When hexagonal ScV$_{2}$ [P6/mmm] is calculated with r2SCAN, the Debye temperature (elastic) is 419.1 K.

We ran PBEsol on tetragonal CoGeMnV [P4mm] and found that its Debye temperature (elastic) is 480.4 K.

We ran r2SCAN on monoclinic BaCl$_{2}$HgO$_{2}$Pb [Cm] and found that its Debye temperature (elastic) is 174.3 K.

We ran PBEsol on Sc2ZrIn [P4/mmm] and found that its Debye temperature (elastic) is 332.5 K.

When orthorhombic Ba$_{3}$Ga$_{2}$Ge$_{2}$ [Immm] is calculated with HISS, the Debye temperature (elastic) is 233.4 K.

When monoclinic Ni$_{2}$Si$_{2}$Zn [C2/m] is calculated with PBEsol, the Debye temperature (elastic) is 414.0 K.

When MgMn2Al5 [I4/mmm] is calculated with SevenNet-0 (machine-learned potential), the Debye temperature (elastic) is 351.2 K.

We ran PET-MAD-S 1.6 (machine-learned potential) on triclinic As$_{2}$In$_{6}$PSb$_{3}$ [P1] and found that its Debye temperature (elastic) is 215.6 K.

When orthorhombic ordered Cd$_{0.2}$Mg$_{0.8}$S$_{0.6}$Te$_{0.4}$ [Imm2] is calculated with PBEsol, the Debye temperature (elastic) is 227.6 K.

We ran PBEsol on monoclinic Ga$_{4}$Sc$_{5}$ [C2/m] and found that its Debye temperature (elastic) is 338.5 K.

When trigonal GeO$_{6}$PbSe [P312] is calculated with r2SCAN, the Debye temperature (elastic) is 423.2 K.

We ran r2SCAN on tetragonal AlLuSe$_{4}$Zn [I$\bar{4}$] and found that its Debye temperature (elastic) is 168.8 K.

We ran SevenNet-l3i5 (machine-learned potential) on tetragonal Al$_{2}$TaZn [P4/mmm] and found that its Debye temperature (elastic) is 292.8 K.

We ran PBEsol on monoclinic AlInNSb [P2$_{1}$/m] and found that its Debye temperature (elastic) is 243.4 K.

When rhombohedral Al$_{2}$Mg$_{3}$S$_{6}$ [R3] is calculated with r2SCAN, the Debye temperature (elastic) is 368.7 K.

When orthorhombic Ge$_{2}$Nb$_{2}$TaV [Immm] is calculated with r2SCAN, the Debye temperature (elastic) is 368.4 K.

When orthorhombic CaLaPd$_{2}$Si$_{4}$ [Amm2] is calculated with r2SCAN, the Debye temperature (elastic) is 359.6 K.

When orthorhombic B$_{5}$N$_{4}$P [Imm2] is calculated with PET-MAD-S 1.6 (machine-learned potential), the Debye temperature (elastic) is 1574 K.

We ran r2SCAN on LaIrRhPt3 [Imma] and found that its Debye temperature (elastic) is 298.9 K.

When cubic CuIr$_{7}$ [Fm$\bar{3}$m] is calculated with SevenNet-0 (machine-learned potential), the Debye temperature (elastic) is 241.4 K.

When monoclinic C$_{2}$TaZr$_{3}$ [C2/m] is calculated with MACE-MPA-0 (machine-learned potential), the Debye temperature (elastic) is 305.4 K.

We ran r2SCAN on orthorhombic Ca$_{2}$HgO$_{3}$ [Immm] and found that its Debye temperature (elastic) is 304.3 K.

When rhombohedral Ba$_{2}$PdSe [R$\bar{3}$m] is calculated with r2SCAN, the Debye temperature (elastic) is 186.2 K.

We ran PBEsol on rhombohedral CaPb$_{2}$ [R$\bar{3}$m] and found that its Debye temperature (elastic) is 160.1 K.

We ran r2SCAN on orthorhombic Bi$_{2}$SbZr [Cmc2$_{1}$] and found that its Debye temperature (elastic) is 217.8 K.

When trigonal ordered AgCl$_{0.5}$I$_{0.5}$ [P3m1] is calculated with GFN1-xTB (tight binding), the Debye temperature (elastic) is 126.9 K.

When tetragonal AsBa$_{2}$H [P4/nmm] is calculated with PBEsol, the Debye temperature (elastic) is 210.9 K.

When monoclinic Al$_{5}$CoCu$_{4}$ [C2/m] is calculated with PBEsol, the Debye temperature (elastic) is 509.9 K.

When monoclinic IrMn$_{2}$O$_{4}$ [P2/m] is calculated with PBEsol, the Debye temperature (elastic) is 370.0 K.

We ran PBEsol on hexagonal LaPt [P6$_{3}$/mmc] and found that its Debye temperature (elastic) is 172.1 K.

When Y4SnAsS2 [P2/m, monoclinic] (in the Y4SnSbS2 lattice) is calculated with HSE06, the Debye temperature (elastic) is 329.6 K.

We ran PBEsol on Hg2TlAlCl4 [Cm] and found that its Debye temperature (elastic) is 83.17 K.